First-principles data

- Sc<sub>3</sub>Ru<sub>2</sub>Co (C2/m, monoclinic): r2SCAN lattice parameter a 4.477 Å, lattice parameter b 13.40 Å, c lattice constant 3.171 Å
- Sc4Co3Ga (P4/mmm), Zn substituting for Ga, 1 in 4: PBEsol lattice parameter a 3.112 Å, c lattice constant 12.76 Å, doped-site bond distance d<sub>avg</sub>, averaged over the 14 nearest neighbours 2.989 Å, change in average atomic volume -0.227 %
- ZrNi<sub>8</sub>Zn<sub>3</sub> (P3m1, trigonal), Al on the Zn site (Al<sub>Zn</sub>) (next to 12 Ni, 1 Zn and 3 Zr), on 1 of 9 sublattice sites: r2SCAN lattice parameter a 4.705 Å, c lattice constant 7.655 Å, doped-site bond distance d<sub>avg</sub>, averaged over the 16 nearest neighbours 2.801 Å, change in average atomic volume 0.116 %
- V5Se4 (I4/m), Cu substituting for V (7-fold site), 1 in 15: PBEsol lattice parameter a 9.163 Å, c lattice constant 3.321 Å, doped-site bond distance d<sub>avg</sub>, averaged over the 7 nearest neighbours 2.541 Å, change in average atomic volume 1.028 %
- Ga<sub>7</sub>P<sub>2</sub>As<sub>5</sub> (Cm, monoclinic), Se on the As site (Se<sub>As</sub>) (site 3 of 5), on 1 of 10 sublattice sites: r2SCAN lattice parameter a 17.33 Å, lattice parameter b 3.990 Å, c lattice constant 9.747 Å, doped-site bond distance d<sub>avg</sub>, averaged over the 4 nearest neighbours 2.556 Å, change in average atomic volume 1.576 %
- Ga<sub>2</sub>AlB<sub>5</sub>N<sub>8</sub> (Pm, monoclinic): r2SCAN lattice parameter a 4.859 Å, lattice parameter b 2.772 Å, c lattice constant 9.220 Å
- MgPdF<sub>4</sub> (Cmmm, orthorhombic): r2SCAN lattice parameter a 6.520 Å, lattice parameter b 6.712 Å, c lattice constant 3.390 Å, calculated density 4.627 g/cm3, mean nearest-neighbour distance 1.986 Å, smallest interatomic separation 1.931 Å
- PH4Br (P4/nmm): r2SCAN+D3(BJ) lattice parameter a 5.925 Å, c lattice constant 4.348 Å [expt.: a = 6.042, c = 4.378 Å (tetragonal)]
- Th<sub>5</sub>Pb<sub>4</sub> (P6<sub>3</sub>/mcm, hexagonal), Sn on the Pb site (Sn<sub>Pb</sub>) (8-fold site), on 1 of 16 sublattice sites: r2SCAN lattice parameter a 9.823 Å, c lattice constant 6.645 Å, doped-site bond distance d<sub>avg</sub>, averaged over the 8 nearest neighbours 3.214 Å, change in average atomic volume -0.211 %
- CrB-type niobium monoboride (Cmcm, orthorhombic), Zn on the Nb site (Zn<sub>Nb</sub>), on 1 of 14 sublattice sites: r2SCAN lattice parameter a 3.306 Å, lattice parameter b 8.741 Å, c lattice constant 3.144 Å, doped-site bond distance d<sub>avg</sub>, averaged over the 7 nearest neighbours 2.476 Å, change in average atomic volume -0.542 %
- A15 Nb3Al (Pm-3n), Rh substituting for Al, 1 in 8: r2SCAN lattice parameter a 5.177 Å, doped-site bond distance d<sub>avg</sub>, averaged over the 12 nearest neighbours 2.892 Å, change in average atomic volume -0.357 %
- MgLaPd<sub>2</sub>Ga (I-4m2, tetragonal): r2SCAN lattice parameter a 4.131 Å, c lattice constant 11.97 Å
- CdI2-type CaI2 (P-3m1): HSE06+D3 lattice parameter a 4.518 Å, c lattice constant 7.162 Å, calculated density 3.855 g/cm3, mean nearest-neighbour distance 3.144 Å, average layer-to-layer distance 7.162 Å [expt.: a = 4.48 Å (CdI2 type), density = 3.96 g/cm³ (hexagonal)]
- Ni3Ti-type TiPt<sub>3</sub>, Na on the Pt site (Na<sub>Pt</sub>) (site 1 of 2), 8.33% Na doping: r2SCAN lattice parameter a 5.557 Å, c lattice constant 9.104 Å, doped-site bond distance d<sub>avg</sub>, averaged over the 12 nearest neighbours 2.790 Å, change in average atomic volume 0.676 %
- c-boron nitride, Mn on the B site (Mn<sub>B</sub>), on 1 of 27 sublattice sites: r2SCAN lattice parameter a 3.649 Å, doped-site bond distance d<sub>avg</sub>, averaged over the 4 nearest neighbours 1.810 Å, change in average atomic volume 3.330 %
- titanium monosilicide (Cmmm, orthorhombic), Nb on the Ti site (Nb<sub>Ti</sub>), on 1 of 16 sublattice sites: r2SCAN lattice parameter a 3.617 Å, lattice parameter b 4.222 Å, c lattice constant 3.801 Å, doped-site bond distance d<sub>avg</sub>, averaged over the 12 nearest neighbours 2.774 Å, change in average atomic volume 0.603 %
- Nb<sub>5</sub>Se<sub>4</sub> (I4/m, tetragonal), Gd on the Nb site (Gd<sub>Nb</sub>) (12-fold site), on 1 of 15 sublattice sites: PBEsol lattice parameter a 9.929 Å, c lattice constant 3.411 Å, doped-site bond distance d<sub>avg</sub>, averaged over the 12 nearest neighbours 2.927 Å, change in average atomic volume 1.698 %
- Y<sub>3</sub>Ir<sub>2</sub>Ga<sub>9</sub> (C2/m, monoclinic): r2SCAN lattice parameter a 13.06 Å, lattice parameter b 9.427 Å, c lattice constant 4.235 Å
- AgCdGaTe<sub>3</sub> (Cm, monoclinic), Au on the Ag site (Au<sub>Ag</sub>), on 1 of 6 sublattice sites: r2SCAN lattice parameter a 14.89 Å, lattice parameter b 4.466 Å, c lattice constant 6.447 Å, doped-site bond distance d<sub>avg</sub>, averaged over the 4 nearest neighbours 2.746 Å, change in average atomic volume -0.244 %
- La<sub>2</sub>PdCu<sub>3</sub>Sn<sub>4</sub> (C222, orthorhombic), Al on the Sn site (Al<sub>Sn</sub>) (site 2 of 3), on 1 of 12 sublattice sites: r2SCAN lattice parameter a 6.360 Å, lattice parameter b 6.388 Å, c lattice constant 10.60 Å, doped-site bond distance d<sub>avg</sub>, averaged over the 4 nearest neighbours 2.537 Å, change in average atomic volume -1.263 %
- layered lithium niobite, Sn on the Nb site (Sn<sub>Nb</sub>), on 1 of 8 sublattice sites: r2SCAN lattice parameter a 2.921 Å, c lattice constant 10.49 Å, doped-site bond distance d<sub>avg</sub>, averaged over the 6 nearest neighbours 2.242 Å, change in average atomic volume 1.769 %
- hexagonal zinc metatitanate, Ru on the Zn site (Ru<sub>Zn</sub>), on 1 of 8 sublattice sites: HSE06 lattice parameter a 5.077 Å, c lattice constant 13.85 Å, doped-site bond distance d<sub>avg</sub>, averaged over the 6 nearest neighbours 2.104 Å, change in average atomic volume -0.058 %
- Fe<sub>2</sub>CoSnN (P4/mmm, tetragonal): r2SCAN lattice parameter a 3.837 Å, c lattice constant 3.972 Å
- TaNb<sub>2</sub>MoCo<sub>8</sub> (P-4m2, tetragonal), vanadium on the Nb site, on 1 of 4 sublattice sites: PBEsol lattice parameter a 4.661 Å, c lattice constant 6.595 Å, doped-site bond distance d<sub>avg</sub>, averaged over the 16 nearest neighbours 2.733 Å, change in average atomic volume -1.097 %
- InAlSe3, sheet: HSE06 lattice parameter a 3.929 Å, vertical height h between the lowest and highest atoms 6.411 Å
- GaAl3P2As2 (Amm2): r2SCAN lattice parameter a 3.941 Å, lattice parameter b 7.876 Å, c lattice constant 11.14 Å
- ordered InP<sub>0.375</sub>As<sub>0.5</sub>Sb<sub>0.125</sub> (R3m, rhombohedral): r2SCAN lattice parameter a 4.303 Å, c lattice constant 84.52 Å
- zirconium pentatelluride (Cmcm, orthorhombic), Pd on the Zr site (Pd<sub>Zr</sub>), 16.7% Pd doping: r2SCAN+rVV10 lattice parameter a 3.998 Å, lattice parameter b 14.76 Å, c lattice constant 13.64 Å, doped-site bond distance d<sub>avg</sub>, averaged over the 8 nearest neighbours 3.104 Å, change in average atomic volume -1.259 %
- LaPt<sub>2</sub>Zn<sub>4</sub> (P4<sub>2</sub>/mnm, tetragonal): r2SCAN lattice parameter a 7.623 Å, c lattice constant 4.234 Å
- LaPtPd4 (Cmmm): r2SCAN lattice parameter a 5.350 Å, lattice parameter b 9.272 Å, c lattice constant 4.463 Å, calculated density 11.40 g/cm3, mean nearest-neighbour distance 2.750 Å, average nearest-neighbor distance around Pd (CN = 8) 2.749 Å
- In3Al2NP4 (Cm): r2SCAN lattice parameter a 6.722 Å, lattice parameter b 19.56 Å, c lattice constant 3.932 Å
- ordered In<sub>1.5</sub>Ga<sub>1.5</sub>BAs<sub>4</sub> (Pm, monoclinic): r2SCAN lattice parameter a 6.949 Å, lattice parameter b 3.954 Å, c lattice constant 13.13 Å